Simulation summary

formula, symmetry, case, method, remark, result
ligand-exchange equilibrium [TeO(OH)₅]⁻ + H₄SiO₄ ⇌ [TeO(H₃SiO₄)(OH)₄]⁻ + H₂O in water, -, "ligand, in any protonation state: silicate", DLPNO-CCSD(T)/CBS//B3LYP-D4 plus ωB97M-V/SMD solvation with no outer waters, "not checked against measurements, and ωB97M-V/SMD's mean absolute error on binding constants is 8.1 log units", log10(Keq) at T = 25 °C 2.7
reduced-density amorphous InGaZnO₄ (ρ = 5.24 g cm⁻³), -, "O atom (neighbours Ga at 1.88 Å (which has 4 O), Zn at 1.98 Å (4 O), In at 2.24 Å (7 O); 2.75 Å from the defect) at an O vacancy (charge +1; the missing O was bonded to 1 In, 2 Ga and 1 Zn; nearest metals Ga at 1.8 Å, Ga at 1.9 Å, In at 2.7 Å, Zn at 2.9 Å and Zn at 3.7 Å)", DFT (r2SCAN), a learned potential made the glass; this form is never the stable one in HSE06, l = 0 component of the spin population in the atom's PAW augmentation sphere 0.003 electrons; p-projected spin density integrated over the atomic PAW sphere 0.061 electrons
Co at the Σ13 (431)[-111] symmetric tilt grain boundary in fcc Cu, -, one solute atom per 0.98 nm², RPBE, the same calculation in r2SCAN missed its lab check, energy change on moving the solute from a substitutional site in bulk Cu to the most stable segregation site 0.07 eV
reaction of adsorbed Al(CH₃)₂ with adsorbed MoOCl₄ to form adsorbed Al(CH₃)₂Cl and MoOCl₃ on Mo(321), -, -, rev-vdW-DF2, this method puts whole depositions too far uphill, ΔE_rxn (species adsorbed separately) -0.97 eV
an O vacancy in amorphous In-Ga-Zn oxide (In:Ga:Zn = 3:2:1), -, 174-atom sample no. 2, DFT (r2SCAN), a learned potential made the glass; not checked against measurements, "mean relative energy of all O-site configurations, each locally relaxed only, vs. the lowest-energy structure found, charge +2 1.51 eV; standard deviation of the energy over all O sites at charge +2, each only locally relaxed 0.65 eV"
"antipolar orthorhombic ZrO₂ (space group Pbca) in which aluminum and germanium substitute for 6.25% and 3.12% of the cations, respectively, and 1.56% of the oxygen sites are left empty to compensate", -, "no applied stress, one SQS realization with cell contents Zr₂₉Al₂GeO₆₃", r2SCAN+rVV10, not checked against measurements; the polar phase is strongly distorted, total energy relative to the ferroelectric orthorhombic phase (Pca21) 20.9 meV per formula unit
electron-induced dipolar dissociation of gaseous PtCl₄ into Cl⁻ and PtCl₃⁺, -, -, r2SCAN-D4//ωB97X-D3(BJ), not checked against measurements, thermodynamic energy threshold E_thr at 0 K 8.33 eV
gas-phase dissociative electron attachment e⁻ + InMeCl → InMe + Cl⁻, -, -, CCSD(T)//ωB97X-D3(BJ), not checked against measurements, thermodynamic energy threshold E_thr at 0 K -0.85 eV
a free-standing (100) film of 8 cation layers cut from polar orthorhombic (Pca21) ZrO2, -, "polar axis c, with 2 H2O taken up on each face per 26 Å² cell", HSE06 on r2SCAN+rVV10 geometries, not checked against measurements, E − E_ref (ref.: bulk monoclinic P21/c with isolated H₂O at 0 K) 59.9 meV per cation; ΔE_bulk of the parent phase relative to the m-phase (P21/c) 62.7 meV per cation
the gas-phase reaction W(NMe2)6 + H2O → W(NMe2)5(OH) + HNMe2, -, -, transition-state theory on PBE0-D3(BJ), not checked against measurements; the barrier from the reactants' complex may be much higher, log10 of the pseudo-first-order rate coefficient (s⁻¹) at 200 °C under 100 Pa of the co-reactant -20.1; log10 of the pseudo-first-order rate coefficient (s⁻¹) at 300 °C under 100 Pa of the co-reactant -16.2; log10 of the pseudo-first-order rate coefficient (s⁻¹) at 400 °C under 100 Pa of the co-reactant -13.5
bare Co(0001), -, "reaction Ru(tmm)(CO)3 → Ru(tmm)(CO)2* + CO* (Ru(tmm)(CO)3 = tricarbonyl(trimethylenemethane)ruthenium) at a full inhibitor layer of aniline (bound by aniline → C6H6N* + ½ H2; 2.0 per nm²), less one molecule per cell,, 1.47 nm² cell, gas at 10 Pa", transition-state theory on r2SCAN+rVV10, "not checked against measurements; from a constrained structure, not a true saddle; with estimated vibrations", "log10 of the net rate per site in s⁻¹ at 150 °C, ignoring competing reactions 4.2; log10 of the net rate per site in s⁻¹ at 250 °C, ignoring competing reactions 4.2; log10 of the net rate per site in s⁻¹ at 350 °C, ignoring competing reactions 4.1"
gaseous Sr(NEtMe)2, -, -, PBE0-D3(BJ), -, dipole moment 5.26 D; energy of the highest occupied molecular orbital -4.59 eV; theoretical E_gap (HOMO-LUMO) 3.30 eV; zero-point vibrational energy (ZPVE) 565.5 kJ/mol; standard entropy S° at 298 K 486 J/(mol K); harmonic wavenumber of the strongest infrared band 2878 cm-1
"clean Si(001)-2×1, strained by −3.0% in its plane", -, "neutral C atom on Si's site, 2.22 nm² cell", r2SCAN+rVV10, includes a rearrangement of the surface, Hirshfeld charge of the C atom (in the third atomic layer (under a dimer row)) -0.28 e
isolated neutral K–Mo atom pair, -, "lowest-energy electronic solution found, vs. two non-interacting atoms", scalar-relativistic ωB97M-V, not checked against measurements, V(r = 0.6 Å) 831.0 eV; V(r = 0.7 Å) 508.0 eV; V(r = 0.8 Å) 314.5 eV; V(r = 0.9 Å) 194.4 eV; V(r = 1 Å) 124.8 eV; V(r = 1.1 Å) 82.47 eV
"Si(100)-(2×1) with two H per dimer, one on each dimer atom", -, "HfCl4 adsorbed on a full inhibitor layer of butylphosphonic acid (bound by BuPO3H2 + H* → PC4H10O3* + H2; 5.1 per nm²), supercell area of 1.18 nm²", ωB97M-V//r2SCAN+rVV10, not checked against measurements, "energy of molecular adsorption, with negative values meaning bound -0.51 eV"
the reaction C2* → 2 C* on Al-terminated θ-CuAl2(001), -, -, RPBE//rev-vdW-DF2, not checked against measurements, ΔE_rxn (species adsorbed separately) -0.02 eV
reaction cyclo[CH2CH2CH2CH2CH2CH2]* → cyclo[CH2CH2CH2CH2CH2CH]* + H* on Si-terminated TiSi(210) (axes b < c < a), -, -, RPBE//rev-vdW-DF2, "the reactant is unbound in this method, so this means little", Ea from the adsorbed reactant 1.47 eV
2H-MoSe2, P63/mmc, "Mg on Mo's site, with the pure elements as reservoirs", hybrid DFT (HSE06), a hybrid suits this metal reservoir poorly; not checked against measurements, "defect formation energy at mid-gap 2.67 eV; most stable charge state with the Fermi level at midgap -1 e; E_f(q = 0, EF = E_VBM) 3.11 eV; E_f(q = -1, EF = E_VBM) 3.38 eV; E_f(q = -2, EF = E_VBM) 4.40 eV"
SiCl(a) → Cl(a) + Si(a) on the NiSi₂(111) surface terminated by Si, -, -, harmonic transition-state theory on rev-vdW-DF2, "this method missed its lab check on barriers; the barrier may be too low, as DFT didn't follow the whole path", log₁₀ of the forward rate constant kf (s⁻¹) at 200 °C 9.0; log₁₀ of the forward rate constant kf (s⁻¹) at 300 °C 9.6; log₁₀ of the forward rate constant kf (s⁻¹) at 400 °C 10.1; log10 of the backward rate constant in site⁻¹ s⁻¹ at 300 °C and unit coverages 5.1
gaseous FeCl(CO)2, -, name: dicarbonylchloroiron, r2SCAN-D4//ωB97X-D3(BJ), a ground state's spin is unsure, Eel(doublet) − Eel(quartet) -0.06 eV
"SrTiO₃/BaZrO₃ superlattice (perovskite structure, (001) orientation)", -, "1 and 1 cation planes in turn, stress-free, space group Pc, pseudocubic axes a ≤ b", DFT (LDA), the same calculation in PBEsol on the r2SCAN+rVV10 structure missed its lab check, optical dielectric constant along the a axis 5.22; bb component of the electronic dielectric tensor 5.22; high-frequency dielectric constant along c 5.44
doubly H-occupied O vacancy in amorphous In₂O₃, -, site-averaged value, HISS, a learned potential made the glass; not checked against measurements, "(2+/0) thermodynamic transition level below the conduction band edge -0.82 eV; E_CBM − ε(+2/0), with any energy-lowering hop made in each charge state -0.74 eV"
"wurtzite AlN with Sc on 33.3% of the cation sites, with the dopants filling adjacent basal planes in turn", -, "stress-free, Al32Sc16N48 cell, single domain", hybrid DFT (HSE06), -, "piezoelectric tensor component d33 9.7 pm/V; piezoelectric tensor component d31 -4.0 pm/V; piezoelectric tensor component d15 -5.1 pm/V; effective piezoelectric coefficient d33,f of a clamped film along c 6.03 pm/V"
amorphous In-Ga oxide (In:Ga = 3:1), -, "In atom (bonded to 5 O; to 6 O without the defect; 2.52 Å from the defect) at an O vacancy holding one H (charge +1; as H on metal; the missing O was bonded to 3 In and 1 Ga; nearest metals Ga at 1.7 Å, In at 2.2 Å, In at 2.5 Å, Ga at 3.3 Å and In at 3.4 Å)", DFT (r2SCAN), "not checked against measurements; a learned potential made the glass; without the cell's charged background, about 0.2 eV higher per unit of positive charge; with the core hole its sign may differ", "initial-state ΔBE(In 1s) vs. the In mean in the defect-free film 0.04 eV; initial-state contribution to the In 1s binding energy shift, referenced to the same atom with no defect present 0.32 eV"